First-principles data

r2SCAN-D4/SMD//B3LYP-D4 gives Y–O bond cleavage by HCl in the yttrium silicate cluster model Y(OH)2(H2O)-OSi(OH)3 in aqueous solution (3 further explicit waters, etchant at 1 mol/L, its parts already together, a path on which the metal first binds the new group) (remark: this method missed its lab check; the change with temperature is unreliable; the metal has fewer neighbors than in many solids, so may react far more easily than its film; the metal may hold too few waters; ωB97M-V's barriers on metals are below measured ones; forms with a further bridge, which can be much lower, were left out) a decadic logarithm of the Eyring–Polanyi rate per bond in s⁻¹ at 80 °C with the pre-formed etchant complex at 1 mol dm⁻³ of 7.8.

LC-ωPBE-D3(BJ)/SMD//B3LYP-D4 gives the breaking of the Si-O bond in a cluster model of SiO2, SiF3-OSiH3, by HF with H3O⁺ participation in the aqueous phase (3 further explicit waters, etchant at 1 mol/L, its parts already together, associative path) (remark: this method missed its lab check; the change with temperature is unreliable) a decadic logarithm of the Eyring–Polanyi rate per bond in s⁻¹ at 80 °C with the pre-formed etchant complex at 1 mol dm⁻³ of 3.3.